First-principles data

## ZrV2O6H2 [P-3m1, no. 164], 2D slab, N = 2 layers
PBE+D3(BJ) results
height between the outermost atoms: 12.22 Å
mean spacing of the layers: 5.666 Å

## phosphorus, substitutional antimony dopant in a sheet, 5.56% Sb substitution
r2SCAN results
height between the outermost atoms: 1.633 Å
mean distance from the doped site to its 3 nearest neighbours: 2.543 Å
change in area per atom: 2.663 %

## W3S4Se2, antimony atom occupying a selenium lattice site in a sheet, 12.5% Sb substitution
PBE results
height between the outermost atoms: 3.655 Å
mean distance from the doped site to its 3 nearest neighbours: 2.790 Å
change in area per atom: 0.034 %

## MnBi2Te4, neutral vacancy on the tellurium sublattice (next to 3 Mn) in a sheet, +0.8% in-plane biaxial strain, 28-atom supercell
PBEsol results
height between the outermost atoms: 10.71 Å
mean outward shift of the defect site's first shell of neighbours: 0.166 Å
largest shift of a host atom: 0.373 Å

## BaSnF4, neutral Sn vacancy in a sheet, 24-atom cell
PBEsol results
height between the outermost atoms: 8.043 Å
mean outward shift of the defect site's first shell of neighbours: 0.187 Å
largest shift of a host atom: 0.501 Å

## ordered GeS0.5Se0.5, neutral germanium on the sulfur site in a sheet, 36 atoms/cell
PBEsol results
height between the outermost atoms: 3.190 Å
mean outward shift of the defect site's first shell of neighbours: -0.153 Å
largest shift of a host atom: 0.412 Å

## indium monotelluride, iodine atom occupying a tellurium lattice site in a sheet, 25% I substitution
PBE results
height between the outermost atoms: 5.949 Å
mean distance from the doped site to its 3 nearest neighbours: 3.122 Å
change in area per atom: 5.649 %

## vanadium disulfide, neutral vacancy on the sulfur sublattice in a sheet, 36 atoms/cell
PBEsol results
height between the outermost atoms: 3.116 Å
mean outward shift of the defect site's first shell of neighbours: 0.396 Å
largest shift of a host atom: 0.400 Å

## WMoS3Se, scandium atom occupying a molybdenum lattice site in a sheet, 16.7% Sc substitution
r2SCAN results
height between the outermost atoms: 3.268 Å
mean distance from the doped site to its 6 nearest neighbours: 2.558 Å
change in area per atom: 2.701 %

## ordered In0.5Ga0.5S, neutral gallium on the indium site in a sheet, 36 atoms/cell
PBE results
height between the outermost atoms: 4.970 Å
mean outward shift of the defect site's first shell of neighbours: -0.150 Å
largest shift of a host atom: 0.159 Å

## TaSn2S5Se, neutral tin on the sulfur site (site 3 of 3) in a sheet, 36 atoms/cell
PBEsol results
height between the outermost atoms: 4.066 Å
mean outward shift of the defect site's first shell of neighbours: 0.662 Å
largest shift of a host atom: 1.149 Å

## NaTiWO4, neutral Na vacancy in a sheet, 28-atom cell
PBEsol results
height between the outermost atoms: 8.148 Å
mean outward shift of the defect site's first shell of neighbours: 0.073 Å
largest shift of a host atom: 0.090 Å

## Tl2O, neutral Tl vacancy in a sheet, 36-atom cell
r2SCAN results
height between the outermost atoms: 3.182 Å
mean outward shift of the defect site's first shell of neighbours: 0.222 Å
largest shift of a host atom: 0.224 Å

## Sb2Te3, neutral Te-on-Sb antisite in a sheet, 35-atom cell
PBE results
height between the outermost atoms: 7.436 Å
mean outward shift of the defect site's first shell of neighbours: -0.003 Å
largest shift of a host atom: 0.043 Å

## molybdenum disulphide, iodine atom occupying a sulfur lattice site in a sheet, 7.14% I substitution
r2SCAN results
height between the outermost atoms: 3.710 Å
mean distance from the doped site to its 3 nearest neighbours: 2.867 Å
change in area per atom: 1.747 %

## GST124, silicon atom occupying an antimony lattice site (site 2 of 2) in a sheet, 12.5% Si substitution
PBEsol results
height between the outermost atoms: 10.95 Å
mean distance from the doped site to its 6 nearest neighbours: 2.867 Å
change in area per atom: -1.673 %

## cobalt disilicide, (111)-oriented film, thickness: approx. 9 Å
PBEsol results
remark: doubtful
height between the outermost atoms: 7.516 Å

## HfSnS2Se2, chlorine atom occupying a sulfur lattice site in a sheet, 12.5% Cl substitution
r2SCAN results
height between the outermost atoms: 3.184 Å
mean distance from the doped site to its 3 nearest neighbours: 2.807 Å
change in area per atom: 1.178 %

## ZnSe [P4/nmm], sheet, 4 layers
PBE+D3(BJ) results
remark: doubtful
height between the outermost atoms: 18.67 Å
mean spacing of the layers: 5.224 Å

## BiSb3Te4Se2, neutral vacancy on the antimony sublattice (next to 3 Se and 3 Te) in a sheet, 20 atoms/cell
PBE results
height between the outermost atoms: 7.479 Å
mean outward shift of the defect site's first shell of neighbours: 0.097 Å
largest shift of a host atom: 0.304 Å

## ordered W0.5Mo0.5Te2, arsenic atom occupying a tellurium lattice site (site 4 of 4) in a sheet, 12.5% As substitution
PBEsol results
height between the outermost atoms: 4.204 Å
mean distance from the doped site to its 3 nearest neighbours: 2.530 Å
change in area per atom: 1.030 %

## TaS2, neutral S vacancy in a sheet, under +4% of biaxial strain in its plane, 36-atom cell
PBE results
height between the outermost atoms: 3.128 Å
mean outward shift of the defect site's first shell of neighbours: 0.364 Å
largest shift of a host atom: 1.469 Å

## BiSb3Se3Te3, neutral selenium on the tellurium site (site 3 of 3) in a sheet, 20 atoms/cell
PBEsol results
height between the outermost atoms: 7.137 Å
mean outward shift of the defect site's first shell of neighbours: -0.027 Å
largest shift of a host atom: 0.039 Å

## portlandite (CaH2O2), 2D slab, N = 2 layers
r²SCAN+D3(BJ) results
height between the outermost atoms: 9.001 Å
mean spacing of the layers: 4.780 Å

## IrAsI [P3m1, no. 156], 2D slab, N = 4 layers
PBE+D3(BJ) results
remark: doubtful
height between the outermost atoms: 18.98 Å

## lanthanum tritelluride, selenium atom occupying a tellurium lattice site (4-fold site) in a sheet, 1 out of 24
PBEsol results
height between the outermost atoms: 7.530 Å
mean distance from the doped site to its 4 nearest neighbours: 2.989 Å

## GeSb2STe3, neutral antimony on the sulfur site in a sheet, 28 atoms/cell
PBEsol results
height between the outermost atoms: 10.76 Å
mean outward shift of the defect site's first shell of neighbours: 0.106 Å
largest shift of a host atom: 0.282 Å

## AuH4CoO4 [P-1, no. 2], 2D slab, layer count 1
rVV10 results
height between the outermost atoms: 3.868 Å

## TiSSe, neutral vacancy on the titanium sublattice in a sheet, 36 atoms/cell
PBEsol results
height between the outermost atoms: 3.062 Å
mean outward shift of the defect site's first shell of neighbours: 0.093 Å
largest shift of a host atom: 0.268 Å

## WHfSTe3, neutral vacancy on the tungsten sublattice in a sheet, 36 atoms/cell
PBEsol results
height between the outermost atoms: 4.029 Å
mean outward shift of the defect site's first shell of neighbours: -0.013 Å
largest shift of a host atom: 0.374 Å

## WNbTe4, neutral Nb vacancy in a sheet, 36-atom cell
r2SCAN results
height between the outermost atoms: 3.833 Å
mean outward shift of the defect site's first shell of neighbours: -0.259 Å
largest shift of a host atom: 0.445 Å

## pyrochroite H2MnO2, 2D slab, layer count 1
rev-vdW-DF2 results
remark: not the ground state
height between the outermost atoms: 4.081 Å
lattice constant a: 3.305 Å